GaAl4Sb5(110) surface (Imm2), a half-occupied layer of Ga termination above Sb, from the bulk band edges by r²SCAN+rVV10 => ionization potential (IP) 4.9 eV